Simulation summary

compound & space group & system & theory & remark & result \\
\hline
COOH adsorbed on Rh(111) & - & - & optB88-vdW//rev-vdW-DF2 & the same calculation in rev-vdW-DF2 missed its lab check & formation energy relative to H2O(g), CH4(g) and H2(g) 1.09 eV \\
the gas-phase reaction Hf(NMe2)4 + NH3 → Hf(NH2)(NMe2)3 + HNMe2 & - & - & CCSD(T)//PBE0-D3(BJ) & not checked against measurements; the barrier from the reactants' complex may be much higher & ΔH‡ (298 K), one step, relative to separated reactants 8.2 kJ/mol \\
cubic CoAl & Pm-3m, cubic & isolated 1.2 nm thick (110) slab, slab of 6 atomic layers, ordered F adlayer (8.9 atoms/nm²) on the top surface & DFT (PBEsol) & this method missed its lab check on elements' work functions & average work function of the top and bottom surfaces 5.02 eV \\
Sn-doped SrTiO3 perovskite (2 Sn replacing Ti per 8 f.u.) & - & one SQS realization, cell and ions fully relaxed at 0 GPa, Cc, axes a_pc ≤ b_pc ≤ c_pc & DFT (PBEsol) & not checked against measurements; the cell is polar, so this may be a frozen ferroelectric's response; omits the quantum motion that keeps real SrTiO3 non-polar; includes local shifts around the defects & polarization estimated from nominal ionic charges 11.4 μC/cm² \\
Pca2₁ HfO2 with Al on 3.12% and Nb on 3.12% of the cation sites & - & zero stress, single Hf30AlNbO64 SQS cell, homogeneous polarization switching with polar and spacer layers interchanged & DFT (PBEsol) & the same calculation in r2SCAN+rVV10 missed its lab check; real films switch at far lower fields & intrinsic coercive field from the maximum slope of the switching path, forward 12.6 MV/cm; backward-switching intrinsic E_c, from the steepest gradient of the energy–polarization path 12.4 MV/cm \\
the gas-phase reaction Ir(allyl)(CO)2 → Ir(CO)2 + allyl & - & - & a collision-limit estimate on ωB97M-V//PBE0-D3(BJ) & not checked against measurements; spin-orbit coupling is treated only roughly & upper limit of log10 k∞ (k∞ in s⁻¹) at 200 °C -16.8; upper limit of log10 k∞ (k∞ in s⁻¹) at 300 °C -10.6; upper limit of log10 k∞ (k∞ in s⁻¹) at 400 °C -6.2 \\
diffusion of O through the fcc Cu lattice & - & - & DFT (PBEsol) & the same calculation in r2SCAN missed its lab check & activation energy for diffusion (including any defect formation energy) 0.57 eV \\
layered hexagonal GaN co-doped with 8.33 cat% Zn and 8.33 cat% Si, held flat & - & zero stress, one Ga40Zn4Si4N48 special quasirandom structure (SQS) & r²SCAN+rVV10 & - & Bader charge of Ga (average) 1.70 e; Bader charge of Zn (average) 1.14 e; Bader charge of Si (average) 3.12 e; Bader charge of N (average) -1.77 e \\
glassy InGaZnO4 & - & O atom (bonded to 1 In, 1 Ga and 2 Zn; 2.87 Å from the defect) at interstitial H (charge -1; as H on metal; nearest metals In at 1.8 Å, In at 2.0 Å, Ga at 2.7 Å, Zn at 2.7 Å and Zn at 3.0 Å) & r2SCAN meta-GGA & not checked against measurements; a learned potential made the glass; usually not the lowest form at this charge; includes a lasting rearrangement of the glass; without the cell's charged background, about 0.2 eV higher per unit of positive charge; with the core hole its sign may differ & initial-state oxygen 1s core-electron binding energy minus its mean value in the film without defects -0.05 eV; initial-state ΔBE(O 1s) vs. the same atom without the defect 0.01 eV \\
amorphous 3:1:1 indium-gallium-zinc oxide & - & Ga atom (bonded to 4 O at 1.84 to 1.90 Å), sample 4, generated by quenching, no defect introduced & LAK on r²SCAN geometries & such values missed their lab check; a learned potential made the glass & ⁷¹Ga C_Q -15.1 MHz \\
RuCp2 adsorbed on hydroxylated wurtzite ZnO(0001), with 5.6 bridging OH per nm² & - & adsorbed without dissociation, 0.92/nm² & r²SCAN+rVV10 & the slab has an unscreened polarization field & shortest non-bonded adsorbate H to surface Zn distance 2.71 Å \\
monoclinic (P21/c) ZrO2 with Dy on 6.25% of the cation sites and compensating vacancies on 1.56% of the O sites & - & stress-free, one quasi-random Zr30Dy2O63 cell & r²SCAN+rVV10 & not checked against measurements & minimum pseudocubic lattice parameter 5.168 Å; pseudocubic lattice parameter b_pc, with a_pc ≤ b_pc ≤ c_pc 5.232 Å; longest pseudocubic lattice constant 5.326 Å \\
unimolecular decomposition of AcOH(g) to CH2C(O)OH(g) and H(g) & - & parent molecule: acetic acid & r²SCAN-D4//ωB97X-D3(BJ) & not checked against measurements & BDE at 0 K 3.96 eV \\
gas-phase reaction TaCl4(NSi2H6) → TaCl4 + NSi2H6 & - & NSi2H6: disilylamido & PBE0-D3(BJ) & - & initial-state Ta-N bond length for the ligand that is lost 1.910 Å; total Wiberg-Mayer bond order to the leaving ligand 1.20; relaxed bond stiffness (inverse compliance) of the bond being cleaved 374 N/m; net Bader charge on the leaving group in the reactant -0.37 e; electronic dissociation energy to unrelaxed fragments 486 kJ/mol \\
beta-Si3N4 (0001) surface bearing 6.0 NH2 and 6.0 NH per nm² & - & etch step (*N)2(*NH)SiF + CH2F2(g) → (*N)2SiF2 + *NH(CH2F) (CH2F2 breaking the Si-N back bond (to *NH)), surface unit cell of 1.50 nm² & RPBE//r²SCAN+rVV10 & r2SCAN+rVV10 missed its lab check on barriers; other bonds change too & reverse activation energy 1.79 eV \\
m-HfO2 (001) slab in vacuum (P21/c, 6 cation layers) & - & ε_∥ = -3% (biaxial), no surface passivation & r²SCAN+rVV10 & not checked against measurements & cation layer 1 effective coordination number (layers numbered from the surface, mean of top and bottom) 4.8; cation layer 2 effective coordination number (layers numbered from the surface, mean of top and bottom) 6.2; cation layer 3 effective coordination number (layers numbered from the surface, mean of top and bottom) 6.4 \\